Q: What does ωB97M-V/SMD//B3LYP-D4 give for the first TS of Si-N bond scission by H3PO4 in aqueous solution (Si(NH2)3-NH2 cluster model of silicon nitride) (no further explicit waters, etchant at 1 mol/L, associative path; at this point: Si-O forms and H transfer)?
A: The Si-N Wiberg bond order (bond to the leaving group) is 0.52, the intrinsic atomic orbital charge on the central Si is 1.76 e, the intrinsic atomic orbital charge on the leaving N is -0.77 e and the Si-O Wiberg bond order (forming bond) is 0.12.

Task: estimate the r2SCAN with a full core hole result for an O atom (neighbours In at 2.08 Å (which has 6 O), In at 2.11 Å (6 O), In at 2.26 Å (7 O)) in a-InGaO (In:Ga = 2:1) (defect-free, quenched sample 2, 1 eV broadening, energy scale calibrated to ZnO's measured peak) (remark: not checked against measurements; a learned potential made the glass).
Answer: peak cross-section of the O K-edge absorption (1st of 4 peaks) 1.24 Mb, peak cross-section of the O K-edge absorption (2nd of 4 peaks) 0.59 Mb, peak cross-section of the O K-edge absorption (3rd of 4 peaks) 0.67 Mb and peak cross-section of the O K-edge absorption (4th of 4 peaks) 0.48 Mb

Task: estimate the DFT (r2SCAN) result for Cl bound to the Ti vacancy in dititanium nitride (Ti2N) (space group P42/mnm) (Cl next to 5 Ti and 4 N, including the vacancy's formation, Cl taken from HCl with release of H2, removed Ti referred to the pure element) (remark: not checked against measurements).
Answer: solution energy (without zero-point energy) 3.84 eV and solution energy (with zero-point energy) 3.85 eV

Q: What does ωB97M-V/SMD//B3LYP-D4 give for aqueous-phase scission of the aluminum–oxygen bond in AlF2(H2O)-OAl(OH)2(H2O) (a molecular model for Al2O3) by the HF2⁻ ion (3 further explicit waters, etchant at 1 mol/L, a path on which the metal first binds the new group) (remark: this method missed its lab check; includes the metal's uptake of water; the metal may hold too few waters; forms with a further bridge, which can be much lower, were left out)?
A: The electronic energy of the reactant complex relative to the separated reactants is -118.1 kJ/mol, the electronic energy of the first transition state relative to the separated reactants (Al-F forms and 2 H transfers) is -93.1 kJ/mol and the electronic energy of the second intermediate relative to the separated reactants (with the bond whole and a new group other than water on the metal) is -171.2 kJ/mol.

Q: What does PBE0-D3(BJ) on r2SCAN+rVV10 geometries give for the reaction Si-O + H2 → Si-H + H-O of one molecule with one Si-O bond in BSG (Si30B8O72, B:Si = 4:15) (at one 1.62 Å bond picked for a low transition state, with the attacked Si bonded to 4 O, and the leaving O to 1 B and 1 Si at an angle of 136° to the bond) (remark: not checked against measurements; the glass is a bond-switching model)?
A: The energy of the molecule beside the bond before it reacts (relative to the free gas and the empty glass) is -0.14 eV.

Q: What does RPBE on rescaled r2SCAN geometries give for Ar bound to the Al vacancy in AlMo3 (space group Pm-3n) (Ar next to 12 Mo) (remark: not checked against measurements)?
A: The binding energy of interstitial Ar to the vacancy (positive if they attract, without zero-point energy) is 5.89 eV and the binding energy of interstitial Ar to the vacancy (positive if they attract, with zero-point energy from r2SCAN) is 5.92 eV.

Q: What does HSE06 ΔSCF give for an O atom (bonded to 2 Si at 1.61 to 1.63 Å with an angle of 138°; 3.3 Å from the defect's centre; 1.4 Å into the amorphous SiO2 from the interface) at a Ge dangling bond (backed by two Si and one Ge) (charge 0; spin moment 1 μB; 0.9 Å into the Si0.25Ge0.75 from the interface) in a stack of SiO2 film on a relaxed Si0.25Ge0.75(001) substrate (remark: atoms' shifts narrowly missed their lab check; one small model of the interface; the alloy is an ordered stand-in; the mean of any spin-split line)?
A: The core-level O 1s binding-energy shift (relative to the same atom without the defect) is -0.03 eV.

Q: What does r2SCAN+rVV10 give for the reaction AsH2C(CH3)3(g) → AsHC(CH3)3* + H* (dissociative adsorption) at two neighbouring top atoms (bare Si and bare Si) on otherwise H-terminated Si(111) (1.15 nm² cell)?
A: The length of the new As-Si bond in the product is 2.40 Å and the length of the new H-Si bond in the product is 1.49 Å.